Crystal; Symmetry; System; Functional; Remark; Result
FeCo4Ni7; P-1; (001) surface plane, d_slab = 12.0 Å; r2SCAN; -; magnetization M 1.30 Bohr magnetons per atom
FeCoNi3; I4mm; (110) surface plane, d_slab = 5.2 Å; PBEsol; -; surface formation energy 2.78 J m-2
ordered Hf0.5Zr0.5V2; F-43m; neutral Zr vacancy defect, 24-site supercell, all Δμ = 0 relative to the elemental phases; HSE06; doubtful: it includes the strain energy of another functional's geometry; formation energy 2.22 eV
Pd4Au3Al; I4/mmm; neutral Pd vacancy defect, supercell size: 32 atoms; r2SCAN; -; DOS within ~0.4 eV of E_F 0.290 states/eV per atom
Zr2Mo3Si4; P21/c; -; r²SCAN+SOC; -; DOS within ~0.4 eV of E_F 0.547 states/eV per atom
NiGa4Al; I4/mcm; Zn substituting for Ga, 1 in 16; r2SCAN; doubtful; substitution energy 0.20 eV
Cs2K2OsO4; C2/m; -; r²SCAN+D3(BJ)-ATM; -; largest on-site spin moment 0.955 μ_B
D022 titanium trialuminide; -; Al-site vanadium (site 2 of 2), sublattice concentration 1/27; r2SCAN; -; substitution energy 1.21 eV
TiFe2In; P4/mmm; (110) surface, 6.4 Å film; r²SCAN+SOC; doubtful: it includes the strain energy of another functional's geometry; surface formation energy 1.32 J m-2
InGaAl2O6; C2/c; (001) surface plane, d_slab = 5.2 Å; HSE06; -; theoretical bandgap energy 3.04 eV
trirutile MgBi2O6; -; Bi-site Ir, sublattice concentration 1/8; PBEsol; doubtful; "net spin magnetic moment per cell 0.444 μ_B; largest on-site spin moment 0.198 μ_B"
RhPtCu6; P4/mmm; Rh-site Ni, sublattice concentration 1/4; HSE06; -; substitution energy 0.12 eV